Computed values

A neutral P vacancy in B6N5P (space group Pmm2) (48-atom cell, from the pure elements) was studied in vdW-DF3-opt2 (remark: doubtful: it includes the strain energy of another functional's geometry), where its formation energy equals 0.61 eV.
Within DFT-PBEsol, a neutral Ba monovacancy (V_Ba) (site 1 of 3) in Ba5LaO6 (space group C2/m) (relative to the pure elements, supercell of 36 atoms) is found to have a formation energy of 1.21 eV.
Within DFT-r2SCAN, a neutral O interstitial (O_i) in SrNbO3 (space group I4/mcm) (relative to the pure elements, supercell of 30 atoms) is found to have a formation energy of -2.74 eV.
Within DFT (LDA), neutral Si on the Ge site (Si_Ge) (site 2 of 8) in SnGe4Si (space group Pm) (relative to the pure elements, supercell of 24 atoms) (remark: doubtful: it includes the strain energy of another functional's geometry) is found to have a formation energy of 0.08 eV.
Within vdW-DF3-opt2, a neutral Ca monovacancy (V_Ca) (site 1 of 2) in Ca3Pt4Ga4 (space group I-42m) (relative to the pure elements, supercell of 33 atoms) (remark: doubtful: it includes the strain energy of another functional's geometry) is found to have a formation energy of 2.58 eV.
Within DFT (LDA), a neutral Sc vacancy in ScRh3B2 (space group P6/mmm) (36-atom cell, from the pure elements) (remark: doubtful: it includes the strain energy of another functional's geometry) is found to have a formation energy of 4.06 eV.
Within optB88-vdW, neutral Ag on the Ge site (Ag_Ge) in ordered AgSn0.5Ge0.5Te2 (space group Fmm2) (relative to the pure elements, supercell of 32 atoms) (remark: doubtful: it includes the strain energy of another functional's geometry) is found to have a formation energy of 0.37 eV.
Within PET-OMAD-S (machine-learned potential), a neutral Pd vacancy (site 3 of 3) in Mg6Pd5Sn (space group C2/m) (24-atom cell, from the pure elements) (remark: doubtful: it relaxed to a cell whose proportions differ from the given one's by over 8%) is found to have a formation energy of 1.54 eV.
Neutral Cu on the Zn site (Cu_Zn) (next to 7 Cu, 1 Pt and 4 Zn) in PtCu5Zn6 (space group Immm) (relative to the pure elements, supercell of 36 atoms) was studied in DFT-HSE06 (remark: doubtful: it includes the strain energy of another functional's geometry), where its formation energy equals 0.12 eV.
A neutral Ir monovacancy (V_Ir) in Ir2AuZn3 (space group Cmmm) (relative to the pure elements, supercell of 24 atoms) was studied in DFT-r2SCAN, where its formation energy equals 0.62 eV.
A neutral Ag vacancy (next to 8 Ag and 5 Cu) in Ag4Cu3 (space group I4mm) (35-atom cell, Ag-rich) was studied in DFT-PBEsol, where its formation energy equals 1.13 eV.
A neutral Ti monovacancy (V_Ti) in Ti2PdSi2 (space group P4/mbm) (relative to the pure elements, supercell of 30 atoms) was studied in DFT-r2SCAN, where its formation energy equals 2.70 eV.
Within DFT (LDA), a neutral Mo vacancy in Mo3Ni (space group Pm-3n) (32-atom cell, Mo-rich) (remark: doubtful: it includes the strain energy of another functional's geometry) is found to have a formation energy of 3.18 eV.
Within r2SCAN+D3(BJ)-ATM, a neutral Cl monovacancy (V_Cl) in Y2GeCl2 (space group R-3m) (relative to the pure elements, supercell of 35 atoms) is found to have a formation energy of 4.71 eV.
Neutral Ag on the Y site (Ag_Y) (site 2 of 2) in Y3Pd12Ag (space group P4/mmm) (relative to the pure elements, supercell of 32 atoms) was studied in r2SCAN+rVV10, where its formation energy equals 3.50 eV.
Within r2SCAN+D3(BJ)-ATM, a neutral Se vacancy (next to 2 Hf and 1 Zr) in HfZrSe3Te (space group C2/m) (36-atom cell, from the pure elements) is found to have a formation energy of 3.37 eV.